Q: What does rev-vdW-DF2 give for the surface dissociation step SiH$_{2}$I* + * → SiH$_{2}$* + I* on Co/Si-terminated CoSi$_{2}$(110)?
A: The Si-I distance in the transition state (breaking bond) is 2.96 Å, the magnitude of the transition state's imaginary frequency (rigid slab) is 26 cm-1, the net Bader charge on the adsorbate in the transition state is 0.01 e and the zero-point correction to the forward barrier is -0.02 eV.

Q: What does rev-vdW-DF2 give for the dissociation of adsorbed SiI$_{3}$ into adsorbed SiI$_{2}$ and I on Mo/Si-terminated tetragonal MoSi$_{2}$(110)?
A: The Si-I distance in the transition state (breaking bond) is 2.93 Å, the magnitude of the transition state's imaginary frequency (rigid slab) is 71 cm-1, the net Bader charge on the adsorbate in the transition state is -0.58 e and the zero-point correction to the forward barrier is -0.02 eV.

Task: estimate the rev-vdW-DF2 result for the surface reaction SiBrI$_{3}$_ads → SiBrI$_{2}$_ads + I_ads on C54-type TiSi$_{2}$(131) terminated by both Si and Ti atoms (axis convention a < b < c) (remark: it probably has a faster way to split; an earlier saddle may be higher; a reactant or product has no intact minimum; further bonds break past the saddle).
Answer: Si-I distance in the transition state (breaking bond) 3.27 Å, magnitude of the transition state's imaginary frequency (rigid slab) 21 cm-1 and net Bader charge on the adsorbate in the transition state -1.08 e